First-principles data

Sn2S3Se [P-1], -3.6% biaxial strain in the (001) plane, other dimensions held by rev-vdW-DF2 -> calculated Eg^dir 0.317 eV
tetragonal ordered Pd2AgMg0.5Zn0.5 [P4/mmm] by PET-MAD-S 1.6 (machine-learned potential) -> ΔHf -0.41 eV atom⁻¹
trigonal V2CoNi2Si4 [P3m1] by r²SCAN -> ΔHf -0.20 eV atom⁻¹
orthorhombic ScIn2S4 [Imma], +1.5% shear strain between [100] and [001] by LDA -> DOS near EF (about ±0.4 eV) 0.399 states/eV per atom
GeTe2 [I-42d] by WC -> c44 24.72 GPa, Poisson's ratio from the Hill-averaged bulk and shear moduli 0.217, vL (polycrystal) 2.833 km/s, polycrystalline transverse sound velocity 1.703 km/s, ΘD (elastic) 177.4 K
orthorhombic PtZn7Ni [Fmm2] by MACE-MPA-0 (machine-learned potential) -> compression modulus 97 GPa
tetragonal ScTaMn4 [P4/mmm] by PBEsol -> ΔHf 0.05 eV atom⁻¹
tetragonal Ba3Lu2Se6 [I4/mmm] by r²SCAN -> ΔHf -2.20 eV atom⁻¹
trigonal ordered Ga0.5Al0.5Se0.75S0.25 [P3m1], at 4 GPa by r2SCAN+D3(BJ) -> volume change -8.921 %
trigonal InMnGaCl6 [P312] by PBEsol -> magnetization M 0.56 μB per atom
monoclinic Cu2Al9 [P2_1/c], +2.25% shear strain between [010] and [100] by PBEsol (remark: doubtful) -> ΔE vs. the undeformed cell 0.773 meV atom⁻¹
orthorhombic TiZr2C2 [Immm], on the lattice of HfZr2C2 by HSE06 -> calculated bandgap energy 0.00 eV